beta-acetonitrile (C2H3N) (Cmc2_1), uniaxial [010] strain of +4.5% | M06 | calculated direct band gap 9.179 eV
Cs2CuTe2 (C2/m) | HSE06 (remark: doubtful: it includes the strain energy of another functional's geometry) | formation energy from the elements -0.72 eV per atom
delafossite AgGaO2 (R-3m) | BLYP | formation energy from the elements -1.28 eV per atom
In3Ga2BSb6 (P3m1), -2% biaxial strain in the (11-20) plane | rMS-RPBEl | energy relative to the unstrained structure 6.144 meV per atom | avg. in-plane stress (+ = tension) -1.903 GPa
rhombohedral BN, pressurized to 1.5 GPa | BEEF-vdW | hole conductivity effective mass (directional harmonic mean) 0.975 m₀
CoNiSi2 (P21), +3.6% shear strain between [010] and [001] | PBEsol | average DOS within approximately ±0.2 eV of the Fermi level 0.408 states/eV per atom | energy relative to the unstrained structure 4.431 meV per atom | τ 3.612 GPa
TeAsI (P2_1/m), +1.2% equibiaxial strain in (100) | GLLB-SC | average electron effective mass 0.27 m₀
Zr2TiS2Se4 (P3m1), -1% biaxial strain in the (0001) plane | rVV10 | average DOS within approximately ±0.2 eV of the Fermi level 0.183 states/eV per atom | energy relative to the unstrained structure 1.904 meV per atom | avg. in-plane stress (+ = tension) -1.274 GPa
Sn2V2SSe7 (P3m1), on the lattice of Ti2V2SSe7 | HSE06+D3(BJ) | largest local spin magnetic moment μ_spin 1.385 μB
BaMg4GeSi2 (P4/mmm) | LDA | average DOS within approximately ±0.2 eV of the Fermi level 0.197 states/eV per atom
C8H6O4S2W (P-1), pressurized to 2 GPa | rev-vdW-DF2 | hole conductivity effective mass (directional harmonic mean) 3.363 m₀
Nb2Cu3 (P4/nmm) | PET-OMat-S (machine-learned potential) | C44 78.50 GPa | Hill-averaged Poisson ratio 0.380 | longitudinal sound velocity v_l (polycrystalline) 4.843 km s⁻¹ | isotropic aggregate V_S 2.128 km s⁻¹ | Debye temperature derived from elastic moduli 293.4 K
AgAuI4 (C2/m) | r2SCAN (remark: doubtful: it includes the strain energy of another functional's geometry) | formation energy from the elements -0.28 eV per atom
C6F4BrNO (P2_1) | r²SCAN+D3(BJ) | formation energy from the elements -0.50 eV per atom
Pd3Mn7 (C2/m) | PBEsol (remark: doubtful) | average of the 12 shortest interatomic distances from the Mn site 2.624 Å
NaBiS2 (I4_1/amd), uniaxial [110] strain of +1% | PBEsol | mean lateral strain ε_lat -0.325 %
Y2CrAlO6 (P4/mmm) | PBEsol (remark: not the ground state) | C44 94.61 GPa | largest local spin magnetic moment μ_spin 2.289 μB | Hill-averaged Poisson ratio 0.263 | longitudinal sound velocity v_l (polycrystalline) 8.096 km s⁻¹ | isotropic aggregate V_S 4.589 km s⁻¹ | Debye temperature derived from elastic moduli 697.6 K
ZrV2N (P4/nmm) | PET-OMat-S (machine-learned potential) (remark: without LO-TO splitting) | top zone-centre optical mode 509 cm^-1
Sc3YN2 (P63/mmc), -1.2% biaxial strain in the (0001) plane | PET-MAD-S 1.6 (machine-learned potential) | energy relative to the unstrained structure 3.932 meV per atom | avg. in-plane stress (+ = tension) -3.221 GPa
Y3TaO7 (Cmcm) | r2SCAN | formation energy from the elements -3.77 eV per atom
In6TeSe2S3 (P3m1) | LDA | formation energy from the elements -0.48 eV per atom
Ag2Ge3 (P6_3/mmc) | rVV10 | calculated band gap 0.00 eV
KPrS2 (R-3m), +0.8% equibiaxial strain in (0001) | vdW-DF2 (remark: doubtful: the cells may be in different spin or electronic states, so their differences needn't come from the stated change) | average DOS within approximately ±0.2 eV of the Fermi level 1.649 states/eV per atom | ⟨v_F⟩ 0.472 10⁵ m/s
P (P4_2/mnm) | LDA | calculated band gap 0.00 eV; vs measured: P (black phosphorus, Cmce): band gap 0.3 eV (direct)